We ran LDA on ordered Ga0.8In0.2P0.8As0.2 (No. 160) and found that its electron effective mass is 0.11 m₀.
We ran rSCAN on ordered Mg0.5Cd0.5In2O4 (No. 216) and found that its electron effective mass is 0.22 m₀.